When Sr₃PbO₄ (space group Amm2) (biaxially strained by +4.5% in the (100) plane) is calculated with PET-OMat-S (machine-learned potential), the energy relative to the unstrained cell is 27.19 meV/atom and the mean in-plane stress, positive in tension is 4.581 GPa.

We ran PET-OMat-S (machine-learned potential) on Be₃MgSeTe₃ (space group R3m) (uniaxial strain ∥ [0001]: -0.8%) and found that its energy relative to the unstrained cell is 0.558 meV/atom and its uniaxial stress, positive in tension is -0.899 GPa.

When Al₆P₅As (space group C222) (+2.4% [010] uniaxial strain, lateral dimensions fixed) is calculated with BEEF-vdW, the energy relative to the unstrained cell is 4.635 meV/atom and the uniaxial stress, positive in tension is 2.922 GPa.

When B3 beryllium sulfide (uniaxial strain ∥ [110]: +1%) is calculated with DFT-LDA, the energy relative to the unstrained cell is 0.672 meV/atom and the uniaxial stress, positive in tension is 1.712 GPa.

When GeSi2 (space group I-4m2) (-2% biaxial strain in the (001) plane) is calculated with DFT-LDA, the energy relative to the unstrained cell is 8.639 meV/atom and the mean in-plane stress, positive in tension is -3.444 GPa.

When CsAcSe₂ (space group P6₃/mmc) (biaxially strained by +1.6% in the (112̄0) plane) is calculated with TPSS, the energy relative to the unstrained cell is 3.241 meV/atom and the mean in-plane stress, positive in tension is 0.841 GPa.

When ordered Mg₀.₂₅Zn₀.₂₅Cd₀.₅Te (space group Cm) (biaxially strained by +3% in the (010) plane) is calculated with GGA-PBEsol, the energy relative to the unstrained cell is 12.65 meV/atom and the mean in-plane stress, positive in tension is 2.072 GPa.

When fcc gold (biaxially strained by +1.5% in the (111) plane) is calculated with N12 (remark: doubtful), the energy relative to the unstrained cell is 1.914 meV/atom.

When K₂NaBi (space group P6₃/mmc) (biaxially strained by -2% in the (0001) plane) is calculated with r2SCAN-L, the energy relative to the unstrained cell is 4.088 meV/atom and the mean in-plane stress, positive in tension is -0.737 GPa.

We ran r²SCAN on ordered In₀.₆Al₀.₄As (space group R3m) (+4.5% [0001] uniaxial strain, lateral dimensions fixed) and found that its energy relative to the unstrained cell is 19.77 meV/atom and its uniaxial stress, positive in tension is 5.203 GPa.

When ordered KTa₀.₅Nb₀.₅O₃ (space group Imm2) (+2% biaxial strain parallel to (010), zero out-of-plane strain) is calculated with MACE-MPA-0 (machine-learned potential), the energy relative to the unstrained cell is 6.332 meV/atom and the mean in-plane stress, positive in tension is 3.448 GPa.

We ran GGA-PBEsol on fluorite-type barium fluoride (biaxially strained by -2% in the (001) plane) and found that its energy relative to the unstrained cell is 5.513 meV/atom and its mean in-plane stress, positive in tension is -2.027 GPa.

We ran PET-MAD-S 1.6 (machine-learned potential) on AcKSe₂ (space group R3̄m) (-3% biaxial strain parallel to (0001), zero out-of-plane strain) and found that its energy relative to the unstrained cell is 16.96 meV/atom and its mean in-plane stress, positive in tension is -2.816 GPa.

We ran SevenNet-l3i5 (machine-learned potential) on gamma′-Ni3Al (space group Pm-3m) (+2.4% biaxial strain in the (110) plane) and found that its energy relative to the unstrained cell is 13.05 meV/atom and its mean in-plane stress, positive in tension is 7.539 GPa.

When Nb5Ru (space group P4/mmm) (+0.8% uniaxial strain along [100]) is calculated with PET-OMat-S (machine-learned potential), the energy relative to the unstrained cell is 0.590 meV/atom and the uniaxial stress, positive in tension is 1.332 GPa.

We ran MACE-MPA-0 (machine-learned potential) on CaAg2 (space group Imma) (-1.5% biaxial strain in the (010) plane) and found that its energy relative to the unstrained cell is 3.434 meV/atom and its mean in-plane stress, positive in tension is -1.569 GPa.

We ran PET-OMat-S (machine-learned potential) on Ba2Ga3Si (space group P6/mmm) (-2% biaxial strain in the (11-20) plane) and found that its energy relative to the unstrained cell is 6.442 meV/atom and its mean in-plane stress, positive in tension is -1.854 GPa.

When TiFeCoSi (space group F4̄3m) (+1.5% biaxial strain parallel to (001), zero out-of-plane strain) is calculated with MACE-MPA-0 (machine-learned potential), the energy relative to the unstrained cell is 8.837 meV/atom and the mean in-plane stress, positive in tension is 7.835 GPa.

When ordered PbCdS₀.₅Se₁.₅ (space group Pm) (+2.4% shear, axes [001] and [010]) is calculated with rev-vdW-DF2, the energy relative to the unstrained cell is 1.060 meV/atom and the shear stress is 0.542 GPa.

When AgHg₂GaS₄ (space group I4̄2m) (+2% biaxial strain parallel to (001), zero out-of-plane strain) is calculated with GGA-PBEsol, the energy relative to the unstrained cell is 7.681 meV/atom and the mean in-plane stress, positive in tension is 2.542 GPa.

We ran r2SCAN+SOC on PtIr₂Cu₃ (space group P6̄m2) (biaxially strained by +2.25% in the (0001) plane) (remark: doubtful) and found that its energy relative to the unstrained cell is 19.53 meV/atom.

When Y₂Sc₂AlN₅ (space group R3m) (+2% [11̄00] uniaxial strain, lateral dimensions fixed) is calculated with PET-OMAD-S+D3(BJ) (machine-learned potential), the energy relative to the unstrained cell is 5.102 meV/atom and the uniaxial stress, positive in tension is 6.960 GPa.

When roquesite (copper indium sulfide) (biaxially strained by +3% in the (001) plane) is calculated with r²SCAN, the energy relative to the unstrained cell is 8.183 meV/atom and the mean in-plane stress, positive in tension is 2.019 GPa.

We ran MACE-MPA-0 (machine-learned potential) on LiLa2AuO2Se2 (space group P-4m2) (+1.6% biaxial strain in the (001) plane) and found that its energy relative to the unstrained cell is 3.660 meV/atom and its mean in-plane stress, positive in tension is 1.854 GPa.